{"compound": "Co4 Ge6 Sr1", "system": "(001) slab, ~8 Å thick, indexed on the ordered crystal's axes", "method": "vdW-DF-C09", "electron affinity [eV]": 4.17}
{"compound": "K2HgSnSe4", "space_group": "I-42m", "system": "(100) surface, 12.0 Å film", "method": "PBEsol", "electron affinity [eV]": 3.89}
{"compound": "(001) Cl3 K1 surface", "space_group": "P-1", "system": "t_film = 22.8 Å", "method": "rSCAN", "electron affinity [eV]": 4.66}
{"compound": "rutile WO2", "space_group": "P42/mnm", "system": "(101) surface, 4.7 Å film", "method": "HSE06", "remark": "doubtful", "electron affinity [eV]": 3.58}
{"compound": "H1 Nb1 S2", "space_group": "R3m", "system": "atomically thin sheet, 4-layer", "method": "HSE06+D3", "remark": "doubtful", "electron affinity [eV]": 4.03}
{"compound": "Sb3AsS6", "system": "Se substituting for S (site 4 of 6) in a sheet, 1 in 18", "method": "r²SCAN", "remark": "doubtful: it relaxed to a cell whose proportions differ from the given one's by over 8%", "electron affinity [eV]": 4.32}
{"compound": "(100) Cr1 In1 O3 surface", "space_group": "Pnma", "system": "t_film = 10.7 Å", "method": "r2SCAN+rVV10", "remark": "not the ground state", "electron affinity [eV]": 4.44}
{"compound": "(100) Al1 Bi1 O6 Sr2 surface", "space_group": "I4/m", "system": "t_film = 8.3 Å", "method": "LDA", "electron affinity [eV]": 5.53}
{"compound": "(11-20) Al4 As1 Sb3 surface", "space_group": "P3m1", "system": "t_film = 10.6 Å", "method": "r²SCAN", "electron affinity [eV]": 3.81}
{"compound": "anatase TiO2", "space_group": "I41/amd", "system": "(101) surface, 3.5 Å film", "method": "r2SCAN+D3(BJ)-ATM", "electron affinity [eV]": 4.65, "lab value": "TiO2 (anatase, I41/amd): electron affinity = 3.9 eV"}
{"compound": "(010) Al1 Ga2 Li3 O6 surface", "space_group": "Cm", "system": "t_film = 9.2 Å", "method": "r²SCAN", "electron affinity [eV]": 3.76}
{"compound": "I5 In4 Rb1", "system": "(100) slab, film thickness ~11 Å, {310}-oriented with respect to the parent cubic axes, Au in place of the outermost In", "method": "LDA", "electron affinity [eV]": 3.50}
{"compound": "GeTe", "space_group": "P3m1", "system": "sheet, 1 layer", "method": "vdW-DF-C09", "remark": "doubtful", "electron affinity [eV]": 3.53, "lab value": "GeTe (R3m): electron affinity = 4.2 eV (2e+20 carriers per cm³, from Al-Al2O3-GeTe junction, tunnelling)"}
{"compound": "(11-20) Ba2 O2 Se1 Te1 Zn2 surface", "space_group": "P3m1", "system": "t_film = 6.3 Å", "method": "PBEsol", "electron affinity [eV]": 2.21}
{"compound": "Ba1 Ca1 Sn1", "system": "(001) slab, ca. 10 Å thick, outermost barium exchanged for magnesium", "method": "HISS", "electron affinity [eV]": 2.88}
{"compound": "Ba1 In1 O5 Ta1", "system": "(110) slab, ~11 Å thick, indexed on the ordered crystal's axes", "method": "PBEsol", "electron affinity [eV]": 2.83}
{"compound": "(010) Ag2 Se3 Si1 surface", "space_group": "P21/c", "system": "t_film = 6.9 Å", "method": "r²SCAN", "electron affinity [eV]": 3.84}
{"compound": "(110) As1 Cs2 F6 Rb1 surface", "space_group": "Fm-3m", "system": "t_film = 10.0 Å", "method": "HISS+SOC", "electron affinity [eV]": 1.32}
{"compound": "Pb6S5Te", "space_group": "P2/m", "system": "(110) surface, 11.0 Å film", "method": "HSEsol+SOC", "electron affinity [eV]": 4.30}
{"compound": "F8 Ge2 Sn1", "space_group": "C2/m", "system": "atomically thin sheet, 3-layer", "method": "r2SCAN+rVV10", "electron affinity [eV]": 3.42}
{"compound": "(110) Cl4 Np1 surface", "space_group": "I41/amd", "system": "t_film = 11.6 Å", "method": "r²SCAN", "remark": "doubtful: the cell isn't fully relaxed", "electron affinity [eV]": 6.83}
{"compound": "F2 I2 O6 Sn1", "space_group": "P21", "system": "atomically thin sheet, 2-layer", "method": "TM", "remark": "doubtful", "electron affinity [eV]": 3.52}
{"compound": "SnPtS2Se2", "space_group": "Cm", "system": "sheet, 4 layers", "method": "rVV10", "remark": "doubtful", "electron affinity [eV]": 4.86}
{"compound": "AsP", "space_group": "P3m1", "system": "sheet, 1 layer", "method": "r²SCAN", "remark": "doubtful", "electron affinity [eV]": 4.18}
{"compound": "(110) Pb4 S1 Se2 Te1 surface", "space_group": "P4/mmm", "system": "t_film = 12.3 Å", "method": "r2SCAN+rVV10", "electron affinity [eV]": 3.43}
{"compound": "(001) perovskite ScVO3 surface", "system": "t_film = 7.5 Å", "method": "r2SCAN+rVV10", "electron affinity [eV]": 3.80}
{"compound": "(101) Br4 Cl2 Ni1 Rb2 surface", "space_group": "I4/mmm", "system": "t_film = 11.6 Å", "method": "r²SCAN", "electron affinity [eV]": 5.82}
{"compound": "(100) Al5 As2 P3 surface", "space_group": "C2", "system": "t_film = 8.8 Å", "method": "r²SCAN", "electron affinity [eV]": 4.64}
{"compound": "Br2 Mn1", "space_group": "P63mc", "system": "atomically thin sheet, 3-layer", "method": "EV93", "electron affinity [eV]": 3.80}
{"compound": "(100) Ag1 Cl5 K4 surface", "space_group": "I4", "system": "t_film = 14.3 Å", "method": "PBEsol", "electron affinity [eV]": 2.03}
{"compound": "SrNiF4", "space_group": "Cmc21", "system": "(010) surface, 14.3 Å film", "method": "HSE06", "remark": "not the ground state", "electron affinity [eV]": 2.14}
{"compound": "(010) Hg2 Te5 Zn3 surface", "space_group": "Cm", "system": "t_film = 4.4 Å", "method": "HSE06", "electron affinity [eV]": 3.15}